Formula; Space group; System; Functional; Remark; Result
lithium barium orthophosphate; P31c, no. 159; positive charge carriers (holes); r²SCAN with spin–orbit coupling; -; "600 K Seebeck coefficient when doped to 1e+18 carriers per cubic centimeter 781 uV/K; 600 K Seebeck coefficient when doped to 1e+19 carriers per cubic centimeter 582 uV/K; 600 K Seebeck coefficient when doped to 1e+20 carriers per cubic centimeter 385 uV/K; 600 K Seebeck coefficient when doped to 1e+21 carriers per cubic centimeter 196 uV/K"
ThPtSn intermetallic; F-43m, no. 216; conduction-band electrons; r²SCAN with spin–orbit coupling; The undoped crystal's own electrons and holes change the coefficient by 10 μV/K or more up to 10¹⁸ per cm³ at 600 K and up to 10¹⁹ at 900 K, and the second set's often at heavier doping and lower temperature too. Those values hang on the gap, and on giving electrons and holes the same relaxation time. HSE06 gives these bands a gap of 0.95 eV; "600 K Seebeck coefficient when doped to 1e+18 carriers per cubic centimeter -647 uV/K; 600 K Seebeck coefficient when doped to 1e+19 carriers per cubic centimeter -488 uV/K; 600 K Seebeck coefficient when doped to 1e+20 carriers per cubic centimeter -296 uV/K; 600 K Seebeck coefficient when doped to 1e+21 carriers per cubic centimeter -140 uV/K"
Li2Pt(OH)6; P-3; electrons; HSE06 with spin–orbit coupling; -; "600 K Seebeck coefficient when doped to 1e+18 carriers per cubic centimeter -739 uV/K; 600 K Seebeck coefficient when doped to 1e+19 carriers per cubic centimeter -541 uV/K; 600 K Seebeck coefficient when doped to 1e+20 carriers per cubic centimeter -344 uV/K; 600 K Seebeck coefficient when doped to 1e+21 carriers per cubic centimeter -160 uV/K"
cesium mercury palladium chloride (Cs2HgPdCl6); I4/mmm, no. 139; conduction-band electrons; HSE06 with spin–orbit coupling; -; "600 K Seebeck coefficient when doped to 1e+18 carriers per cubic centimeter -651 uV/K; 600 K Seebeck coefficient when doped to 1e+19 carriers per cubic centimeter -453 uV/K; 600 K Seebeck coefficient when doped to 1e+20 carriers per cubic centimeter -260 uV/K; 600 K Seebeck coefficient when doped to 1e+21 carriers per cubic centimeter -99 uV/K"
SD-Li2NO2P; -; conduction-band electrons; r²SCAN with spin–orbit coupling; -; "600 K Seebeck coefficient when doped to 1e+18 carriers per cubic centimeter -516 uV/K; 600 K Seebeck coefficient when doped to 1e+19 carriers per cubic centimeter -320 uV/K; 600 K Seebeck coefficient when doped to 1e+20 carriers per cubic centimeter -141 uV/K"
Ba5Bi2OTe; P4/mmm, no. 123; positive charge carriers (holes); HSE06 with spin–orbit coupling; -; "600 K Seebeck coefficient when doped to 1e+18 carriers per cubic centimeter 360 uV/K; 600 K Seebeck coefficient when doped to 1e+19 carriers per cubic centimeter 213 uV/K; 600 K Seebeck coefficient when doped to 1e+20 carriers per cubic centimeter 60 uV/K"
HfP2O7; Pa-3; electrons; r²SCAN with spin–orbit coupling; -; "600 K Seebeck coefficient when doped to 1e+18 carriers per cubic centimeter -681 uV/K; 600 K Seebeck coefficient when doped to 1e+19 carriers per cubic centimeter -483 uV/K; 600 K Seebeck coefficient when doped to 1e+20 carriers per cubic centimeter -288 uV/K; 600 K Seebeck coefficient when doped to 1e+21 carriers per cubic centimeter -109 uV/K"
La2SnS5; Pbam; electrons; r²SCAN with spin–orbit coupling; The undoped crystal's own electrons and holes change the coefficient by 10 μV/K or more up to 10¹⁹ per cm³ at 600 K and up to 10¹⁹ at 900 K, and the second set's often at heavier doping and lower temperature too. Those values hang on the gap, and on giving electrons and holes the same relaxation time. r2SCAN usually makes a gap too narrow. HSE06 gives these bands a gap of 0.60 eV; "600 K Seebeck coefficient when doped to 1e+18 carriers per cubic centimeter -117 uV/K; 600 K Seebeck coefficient when doped to 1e+19 carriers per cubic centimeter -173 uV/K; 600 K Seebeck coefficient when doped to 1e+20 carriers per cubic centimeter -81 uV/K"
caesium hexafluorogermanate; Fm-3m, no. 225; positive charge carriers (holes); HSE06 with spin–orbit coupling; The holes are so heavy that they may hop rather than move in bands, which the calculation assumes; "600 K Seebeck coefficient when doped to 1e+18 carriers per cubic centimeter 923 uV/K; 600 K Seebeck coefficient when doped to 1e+19 carriers per cubic centimeter 725 uV/K; 600 K Seebeck coefficient when doped to 1e+20 carriers per cubic centimeter 527 uV/K; 600 K Seebeck coefficient when doped to 1e+21 carriers per cubic centimeter 329 uV/K"
AuO8RbSe2; C2/m, no. 12; conduction-band electrons; r²SCAN with spin–orbit coupling; -; "600 K Seebeck coefficient when doped to 1e+18 carriers per cubic centimeter -756 uV/K; 600 K Seebeck coefficient when doped to 1e+19 carriers per cubic centimeter -557 uV/K; 600 K Seebeck coefficient when doped to 1e+20 carriers per cubic centimeter -358 uV/K; 600 K Seebeck coefficient when doped to 1e+21 carriers per cubic centimeter -152 uV/K"
C20H12FeN8Pt; P-1, no. 2; conduction-band electrons; HSE06 with spin–orbit coupling; The electrons are so heavy that they may hop rather than move in bands, which the calculation assumes; "600 K Seebeck coefficient when doped to 1e+18 carriers per cubic centimeter -736 uV/K; 600 K Seebeck coefficient when doped to 1e+19 carriers per cubic centimeter -537 uV/K; 600 K Seebeck coefficient when doped to 1e+20 carriers per cubic centimeter -337 uV/K; 600 K Seebeck coefficient when doped to 1e+21 carriers per cubic centimeter -121 uV/K"
ordered CdTe0.75Se0.25; R3m, no. 160; positive charge carriers (holes); HSE06 with spin–orbit coupling; -; "600 K Seebeck coefficient when doped to 1e+18 carriers per cubic centimeter 486 uV/K; 600 K Seebeck coefficient when doped to 1e+19 carriers per cubic centimeter 292 uV/K; 600 K Seebeck coefficient when doped to 1e+20 carriers per cubic centimeter 132 uV/K; 600 K Seebeck coefficient when doped to 1e+21 carriers per cubic centimeter 61 uV/K"
strontium cyanate; R3c, no. 161; positive charge carriers (holes); r²SCAN with spin–orbit coupling; -; "600 K Seebeck coefficient when doped to 1e+18 carriers per cubic centimeter 792 uV/K; 600 K Seebeck coefficient when doped to 1e+19 carriers per cubic centimeter 594 uV/K; 600 K Seebeck coefficient when doped to 1e+20 carriers per cubic centimeter 395 uV/K; 600 K Seebeck coefficient when doped to 1e+21 carriers per cubic centimeter 189 uV/K"
calcium magnesium indium sulfide (CaMgIn4S8); R3m, no. 160; conduction-band electrons; HSE06 with spin–orbit coupling; -; "600 K Seebeck coefficient when doped to 1e+18 carriers per cubic centimeter -342 uV/K; 600 K Seebeck coefficient when doped to 1e+19 carriers per cubic centimeter -161 uV/K; 600 K Seebeck coefficient when doped to 1e+20 carriers per cubic centimeter -49 uV/K"
hexagonal zirconium(II) oxide; -; conduction-band electrons; HSE06 with spin–orbit coupling; -; "600 K Seebeck coefficient when doped to 1e+18 carriers per cubic centimeter -23 uV/K; 600 K Seebeck coefficient when doped to 1e+19 carriers per cubic centimeter -33 uV/K; 600 K Seebeck coefficient when doped to 1e+20 carriers per cubic centimeter -49 uV/K"
hafnon (hafnium(IV) silicate); -; positive charge carriers (holes); r²SCAN with spin–orbit coupling; -; "600 K Seebeck coefficient when doped to 1e+18 carriers per cubic centimeter 746 uV/K; 600 K Seebeck coefficient when doped to 1e+19 carriers per cubic centimeter 548 uV/K; 600 K Seebeck coefficient when doped to 1e+20 carriers per cubic centimeter 353 uV/K; 600 K Seebeck coefficient when doped to 1e+21 carriers per cubic centimeter 181 uV/K"
N2O3Ti3; Cm, no. 8; conduction-band electrons; HSE06 with spin–orbit coupling; -; "600 K Seebeck coefficient when doped to 1e+18 carriers per cubic centimeter -650 uV/K; 600 K Seebeck coefficient when doped to 1e+19 carriers per cubic centimeter -452 uV/K; 600 K Seebeck coefficient when doped to 1e+20 carriers per cubic centimeter -258 uV/K; 600 K Seebeck coefficient when doped to 1e+21 carriers per cubic centimeter -82 uV/K"
MgZnTe2; P3m1; holes; r²SCAN with spin–orbit coupling; -; "600 K Seebeck coefficient when doped to 1e+18 carriers per cubic centimeter 578 uV/K; 600 K Seebeck coefficient when doped to 1e+19 carriers per cubic centimeter 383 uV/K; 600 K Seebeck coefficient when doped to 1e+20 carriers per cubic centimeter 206 uV/K; 600 K Seebeck coefficient when doped to 1e+21 carriers per cubic centimeter 68 uV/K"
lanthanum oxide nitrate; Pcca, no. 54; positive charge carriers (holes); r²SCAN with spin–orbit coupling; -; "600 K Seebeck coefficient when doped to 1e+18 carriers per cubic centimeter 771 uV/K; 600 K Seebeck coefficient when doped to 1e+19 carriers per cubic centimeter 573 uV/K; 600 K Seebeck coefficient when doped to 1e+20 carriers per cubic centimeter 376 uV/K; 600 K Seebeck coefficient when doped to 1e+21 carriers per cubic centimeter 186 uV/K"
calcium tin nitride (CaSnN2); R-3m, no. 166; conduction-band electrons; r²SCAN with spin–orbit coupling; -; "600 K Seebeck coefficient when doped to 1e+18 carriers per cubic centimeter -381 uV/K; 600 K Seebeck coefficient when doped to 1e+19 carriers per cubic centimeter -193 uV/K; 600 K Seebeck coefficient when doped to 1e+20 carriers per cubic centimeter -62 uV/K"
antiperovskite NPSr3; Pm-3m, no. 221; positive charge carriers (holes); HSE06 with spin–orbit coupling; -; "600 K Seebeck coefficient when doped to 1e+18 carriers per cubic centimeter 582 uV/K; 600 K Seebeck coefficient when doped to 1e+19 carriers per cubic centimeter 385 uV/K; 600 K Seebeck coefficient when doped to 1e+20 carriers per cubic centimeter 199 uV/K; 600 K Seebeck coefficient when doped to 1e+21 carriers per cubic centimeter 73 uV/K"
CdInPSe; R3m, no. 160; positive charge carriers (holes); r²SCAN with spin–orbit coupling; The undoped crystal's own electrons and holes change the coefficient by 10 μV/K or more up to 10¹⁸ per cm³ at 900 K, and the second set's often at heavier doping and lower temperature too. Those values hang on the gap, and on giving electrons and holes the same relaxation time. r2SCAN usually makes a gap too narrow. HSE06 gives these bands a gap of 1.29 eV; "600 K Seebeck coefficient when doped to 1e+18 carriers per cubic centimeter 609 uV/K; 600 K Seebeck coefficient when doped to 1e+19 carriers per cubic centimeter 413 uV/K; 600 K Seebeck coefficient when doped to 1e+20 carriers per cubic centimeter 232 uV/K; 600 K Seebeck coefficient when doped to 1e+21 carriers per cubic centimeter 98 uV/K"
strontium tin telluride (SrSn3Te4); P4/mmm, no. 123; conduction-band electrons; HSE06 with spin–orbit coupling; -; "600 K Seebeck coefficient when doped to 1e+18 carriers per cubic centimeter -267 uV/K; 600 K Seebeck coefficient when doped to 1e+19 carriers per cubic centimeter -216 uV/K; 600 K Seebeck coefficient when doped to 1e+20 carriers per cubic centimeter -132 uV/K"
strontium calcium arsenide (SrCa2As2); P-3m1, no. 164; conduction-band electrons; HSE06 with spin–orbit coupling; -; "600 K Seebeck coefficient when doped to 1e+18 carriers per cubic centimeter -643 uV/K; 600 K Seebeck coefficient when doped to 1e+19 carriers per cubic centimeter -446 uV/K; 600 K Seebeck coefficient when doped to 1e+20 carriers per cubic centimeter -253 uV/K; 600 K Seebeck coefficient when doped to 1e+21 carriers per cubic centimeter -100 uV/K"